Simulation summary

[r2SCAN+rVV10] Hf₀.₅Zr₀.₅O₂ in the antipolar Pbca structure, dual-substituted on the cation sublattice with 12.5% Sc and 12.5% Ta, stress-free, one quasi-random Hf12Zr12Sc4Ta4O64 cell (remark: not checked against measurements): minimum pseudocubic lattice parameter = 4.983 Å, intermediate axis length of the pseudocubic unit cell = 5.044 Å, longest pseudocubic lattice parameter = 5.212 Å
[PBEsol] tetragonal (P42/nmc) Hf0.5Zr0.5O2 with V on 12.5% of the cation sites and compensating vacancies on 3.12% of the cation sites, stress-free, one quasi-random Zr14Hf13V4O64 cell (remark: not checked against measurements; the tetragonal cell is distorted, and is tetragonal only on average): minimum pseudocubic lattice parameter = 5.042 Å, intermediate axis length of the pseudocubic unit cell = 5.048 Å, longest pseudocubic lattice parameter = 5.238 Å
[PBEsol] tetragonal (P42/nmc) ZrO₂ with uncompensated O vacancies on 1.56% of the O sites, stress-free, Zr32O63 cell (remark: not checked against measurements): minimum pseudocubic lattice parameter = 5.067 Å, intermediate axis length of the pseudocubic unit cell = 5.067 Å, longest pseudocubic lattice parameter = 5.173 Å
[PBEsol] polar Pca2₁ HfO₂ containing Ca on 3.12% of cation sites together with compensating O-site vacancies on 1.56% of O sites, clamped to the polar phase's (001) plane at -1% biaxial strain, in its own lowest orientation, one quasi-random Hf31CaO63 cell (remark: not checked against measurements): minimum pseudocubic lattice parameter = 4.971 Å, intermediate axis length of the pseudocubic unit cell = 5.096 Å, longest pseudocubic lattice parameter = 5.180 Å
[PBEsol] yttrium and scandium co-doped monoclinic HfO₂ (P21/c) on 3.12% and 3.12% of cation sites respectively, with 1.56% of O sites vacant for charge compensation, stress-free, one quasi-random Hf30YScO63 cell (remark: not checked against measurements): minimum pseudocubic lattice parameter = 5.113 Å, intermediate axis length of the pseudocubic unit cell = 5.181 Å, longest pseudocubic lattice parameter = 5.275 Å
[r2SCAN+rVV10] polar Pca2₁ ZrO₂ containing Gd on 6.25% of cation sites together with compensating O-site vacancies on 1.56% of O sites, clamped to the polar phase's (111) plane at -2% biaxial strain, in its own lowest orientation, one quasi-random Zr30Gd2O63 cell (remark: not checked against measurements; the best-oriented polar phase is strongly distorted): minimum pseudocubic lattice parameter = 5.086 Å, intermediate axis length of the pseudocubic unit cell = 5.133 Å, longest pseudocubic lattice parameter = 5.192 Å
[r2SCAN+rVV10] tetragonal (P42/nmc) ZrO2 with Gd on 12.5% of the cation sites and compensating vacancies on 3.12% of the O sites, clamped to the polar phase's (111) plane at +2% biaxial strain, in its own lowest orientation, one quasi-random Zr28Gd4O62 cell (remark: not checked against measurements; the tetragonal cell is distorted, and is tetragonal only on average): minimum pseudocubic lattice parameter = 5.178 Å, intermediate axis length of the pseudocubic unit cell = 5.192 Å, longest pseudocubic lattice parameter = 5.224 Å
[LDA] antipolar Pbca phase of Hf₀.₅Zr₀.₅O₂ with 6.25% Ti substitution on the cation sublattice, clamped to the polar phase's (001) plane at +3% biaxial strain, in its own lowest orientation, one quasi-random Hf15Zr15Ti2O64 cell (remark: not checked against measurements): minimum pseudocubic lattice parameter = 4.824 Å, intermediate axis length of the pseudocubic unit cell = 5.125 Å, longest pseudocubic lattice parameter = 5.341 Å
[PBEsol] antipolar orthorhombic Pbca HfO₂ with a strontium cation fraction of 3.12% and a compensating oxygen-vacancy concentration of 1.56% of O sites, clamped to the polar phase's (111) plane at +3% biaxial strain, in its own lowest orientation, one quasi-random Hf31SrO63 cell (remark: not checked against measurements): minimum pseudocubic lattice parameter = 5.088 Å, intermediate axis length of the pseudocubic unit cell = 5.123 Å, longest pseudocubic lattice parameter = 5.296 Å
[PBEsol] polar Pca2₁ Hf₀.₅Zr₀.₅O₂ containing Al on 6.25% of cation sites together with compensating O-site vacancies on 1.56% of O sites, clamped to the polar phase's (001) plane at -2% biaxial strain, in its own lowest orientation, one quasi-random Hf15Zr15Al2O63 cell (remark: not checked against measurements): minimum pseudocubic lattice parameter = 4.914 Å, intermediate axis length of the pseudocubic unit cell = 5.126 Å, longest pseudocubic lattice parameter = 5.248 Å
[PBEsol] t-HfO₂ (space group P42/nmc) co-doped with 12.5% Al and 6.25% Ce on cation sites plus 3.12% compensating V_O per O site, stress-free, one quasi-random Hf26Al4Ce2O62 cell (remark: not checked against measurements; the tetragonal cell is distorted, and is tetragonal only on average): minimum pseudocubic lattice parameter = 5.048 Å, intermediate axis length of the pseudocubic unit cell = 5.065 Å, longest pseudocubic lattice parameter = 5.185 Å
[r2SCAN] tetragonal (P42/nmc) ZrO₂ with uncompensated O vacancies on 3.12% of the O sites, clamped to the polar phase's (001) plane at 0% biaxial strain, in its own lowest orientation, Zr32O62 cell (remark: not checked against measurements): minimum pseudocubic lattice parameter = 5.074 Å, intermediate axis length of the pseudocubic unit cell = 5.082 Å, longest pseudocubic lattice parameter = 5.282 Å